Simulation summary

silicon, Ga_Si-Mn_i complex, charge +1, spin 5/2, about C3v symmetry, nucleus: Si with 4 Si at 2.34 to 2.36 Å, 4.86 Å from the atom with the most spin, mean of 3 alike by r2SCAN on HSE06 geometries → net spin on the atom (in its Voronoi cell) 0.028 electrons
gallium nitride, Mo_i, charge +1, spin 1/2, about C3v symmetry, nucleus: Ga with 4 N at 1.92 to 2.00 Å and 1 Mo at 2.69 Å, 2.69 Å from the atom with the most spin, mean of 3 alike by r2SCAN on HSE06 geometries → net spin on the atom (in its Voronoi cell) 0.004 electrons
ferroelectric orthorhombic hafnium oxide, Sc_Hf-H_i complex, charge -1, spin 1/2, about C1 symmetry, nucleus: Hf with 7 O at 2.05 to 2.30 Å and 1 H at 2.32 Å, 2.32 Å from the atom with the most spin by hybrid DFT (HSE06) (remark: this charge is never the stable one; the electron may be partly the host's own) → net spin on the atom (in its Voronoi cell) 0.097 electrons, net s spin on the atom (in its PAW sphere) 0.001 electrons, net p spin on the atom (in its PAW sphere) 0.001 electrons, net d spin on the atom (in its PAW sphere) 0.095 electrons
monoclinic zirconia (#14), Ru_Zr, charge -3, spin 1/2, about C1 symmetry, nucleus: Zr with 7 O at 2.12 to 2.30 Å and 1 Ru at 2.68 Å, 2.68 Å from the atom with the most spin by hybrid DFT (HSE06) (remark: this charge is never the stable one) → net spin on the atom (in its Voronoi cell) -0.030 electrons, net s spin on the atom (in its PAW sphere) -0.003 electrons, net d spin on the atom (in its PAW sphere) -0.021 electrons
rutile tin dioxide (#136), Rh_Sn, charge 0, spin 1/2, about D2h symmetry, nucleus: Rh with 6 O at 1.97 to 2.01 Å, part of the defect and with the most spin by hybrid DFT (HSE06) → net spin on the atom (in its Voronoi cell) 0.720 electrons, net s spin on the atom (in its PAW sphere) 0.003 electrons, net p spin on the atom (in its PAW sphere) 0.002 electrons, net d spin on the atom (in its PAW sphere) 0.707 electrons
diamond (carbon), Be_C-Sn_C complex, charge +1, spin 1/2, about Cs symmetry, nucleus: C with 3 C at 1.50 to 1.52 Å and 1 Sn at 2.00 Å, with the most spin, mean of 2 alike by r2SCAN on HSE06 geometries → net spin on the atom (in its Voronoi cell) 0.161 electrons
hexagonal lanthanum oxide (#164), Sr_La-V_O complex, charge 0, spin 1/2, on the O site with 6 La at a mean 2.73 Å, about Cs symmetry, nucleus: La with 7 O at 2.36 to 2.72 Å, 6.18 Å from the atom with the most spin by r2SCAN on HSE06 geometries → net spin on the atom (in its Voronoi cell) 0.001 electrons
zinc-blende SiGe (#216), Ga_Si-Ga_Si complex, an ordered alloy, charge -1, spin 1/2, about C2v symmetry, nucleus: Ga with 4 Ge at 2.42 to 2.45 Å, part of the defect, 2.44 Å from the atom with the most spin, mean of 2 alike by hybrid DFT (HSE06) (remark: the cell is far too small for this state) → net spin on the atom (in its Voronoi cell) 0.053 electrons, net s spin on the atom (in its PAW sphere) -0.001 electrons, net p spin on the atom (in its PAW sphere) 0.049 electrons, net d spin on the atom (in its PAW sphere) 0.008 electrons
zinc-blende silicon carbide, Sc_Si, 3C polytype, charge 0, spin 1/2, about C3v symmetry, nucleus: Si with 4 C at 1.84 to 1.90 Å, 3.86 Å from the atom with the most spin, mean of 6 alike by PBEsol on HSE06 geometries → net spin on the atom (in its Voronoi cell) 0.001 electrons
β-silicon nitride, Os_Si, charge +2, spin 1, about Cs symmetry, nucleus: Si with 4 N at 1.70 to 1.79 Å, 3.17 Å from the atom with the most spin by r2SCAN on HSE06 geometries (remark: the ground state is unsure) → net spin on the atom (in its Voronoi cell) 0.006 electrons
HZO (#7), Al_Hf-F_O complex, polar orthorhombic phase, Hf and Zr in alternate (001) planes, charge +1, spin 1/2, on the O site with 2 Hf and 1 Zr at a mean 2.11 Å, about C1 symmetry, nucleus: Hf with 7 O at 2.01 to 2.46 Å, 2.46 Å from the atom with the most spin by hybrid DFT (HSE06) (remark: a lower, rearranged state exists) → net spin on the atom (in its Voronoi cell) -0.007 electrons, net p spin on the atom (in its PAW sphere) -0.001 electrons, net d spin on the atom (in its PAW sphere) -0.006 electrons
α-quartz silica (#154), Ga_Si-Mg_Si complex, charge 0, spin 1/2, about C1 symmetry, nucleus: Si with 4 O at 1.56 to 1.66 Å, 4.26 Å from the atom with the most spin by r2SCAN on HSE06 geometries → net spin on the atom (in its Voronoi cell) 0.000 electrons
α-Al2O3 (R-3c), Au on Al's site, charge +1, spin 1/2, about C1 symmetry, nucleus: O with 3 Al at 1.84 to 2.00 Å and 1 Au at 2.16 Å, 2.16 Å from the atom with the most spin by r2SCAN on HSE06 geometries → net spin on the atom (in its Voronoi cell) 0.223 electrons
aluminum nitride, Ti_Al-Zn_Al complex, charge -1, spin 1/2, about Cs symmetry, nucleus: Al with 4 N at 1.85 to 1.90 Å, 3.19 Å from the atom with the most spin, mean of 2 alike by PBEsol on HSE06 geometries → net spin on the atom (in its Voronoi cell) 0.007 electrons
cubic yttrium oxide (#206), F_O-Hf_Y complex, charge -1, spin 1/2, on the Y site with 6 O at a mean 2.28 Å, about C1 symmetry, nucleus: Y with 6 O at 2.24 to 2.38 Å, 3.71 Å from the atom with the most spin by r2SCAN on HSE06 geometries → net spin on the atom (in its Voronoi cell) 0.130 electrons
Si2N2O (Cmc21), Al on Si's site next to B on Si's site, charge -1, spin 1/2, about C1 symmetry, nucleus: Si with 1 O at 1.61 Å and 3 N at 1.74 Å, 4.0 Å from the atom with the most spin by DD-PBE0 on HSE06 geometries → net spin on the atom (in its Voronoi cell) 0.002 electrons